Simulation summary

DFT-r2SCAN gives CsRbTl2Hg2S4 (space group P2) (+1% biaxial strain in the (001) plane) a longest distance from Hg to its first shell of neighbours of 2.343 Å.

r2SCAN+D4 predicts that BaCa2I2Br4 (space group C2) (remark: doubtful: it includes the strain energy of another functional's geometry) has an energy of mixing from BaCa2Br6 and BaCa2I6 in the P-31m structure of -1.833 meV/atom.